Calculated properties

rev-vdW-DF2 predicts that Sn3MgO4 in Cmcm has a DOS near EF (about ±0.4 eV) of 0.163 states/eV per atom.
PBEsol+D3(BJ) gives Be3Sr3SbAs2H3 in R3 a hole effective mass mh* harmonically averaged over directions of 0.940 mₑ.
r2SCAN+SOC predicts that GeGa2Te4 in R-3m has a DOS near EF (about ±0.2 eV) of 0.319 states/eV per atom.
PET-OMAD-S (machine-learned potential) gives InTi2Sb3 in P-4m2 a GH of 55.17 GPa, an aggregate Young's modulus Y (VRH) of 138.2 GPa, a C11 of 149.1 GPa, a C12 of 83.24 GPa, a C13 of 48.03 GPa and a C33 of 182.4 GPa.